DFT results

Q: What does PBEsol give for NbVCu2Ge4 (space group P4mm)?
A: The bulk modulus is 153 GPa.

Q: What does PET-OMAD-S+D3(BJ) (machine-learned potential) give for ordered Hg0.2Zn0.8Se0.2Te0.8 (space group R3m)?
A: The bulk modulus is 53 GPa.

Q: What does PET-OMat-S (machine-learned potential) give for LaNiBi (space group P63/mmc)?
A: The bulk modulus is 71 GPa.

Q: What does EAM (force field) give for Co4CuAgAl2 (space group Cmmm)?
A: The bulk modulus is 115 GPa.

Task: estimate the PBEsol result for VWIrPt (space group Pmmm).
Answer: bulk modulus 319 GPa

Task: estimate the PBEsol result for SrCa2Al (space group P4mm).
Answer: bulk modulus 23 GPa

Task: estimate the PET-OMat-S (machine-learned potential) result for Sc6Si2GeSe3 (space group C2/m).
Answer: bulk modulus 73 GPa

Task: estimate the PET-MAD-S 1.6 (machine-learned potential) result for CdSbP (space group C2).
Answer: bulk modulus 37 GPa

Task: estimate the PBEsol result for ordered In0.4Ga0.6N (space group R3m).
Answer: bulk modulus 160 GPa

Q: What does PBEsol give for Ta2TiGeSi5 (space group C2)?
A: The bulk modulus is 178 GPa.

Task: estimate the PET-MAD-S 1.6+D3(BJ) (machine-learned potential) result for LiNbRhIn (space group F-43m).
Answer: bulk modulus 147 GPa

Task: estimate the PBEsol result for ScZrNi4Al2 (space group P-6m2).
Answer: bulk modulus 146 GPa